Calculated properties

NbTe2Br2 (P-1, No. 2) by DD-PBE0 => calculated lowest direct band-gap energy E_dir 1.169 eV
YBaSe2F (P4/mmm, No. 123), (001)-plane biaxial strain: -3%, cell clamped out of plane by rev-vdW-DF2 => calculated lowest direct band-gap energy E_dir 1.716 eV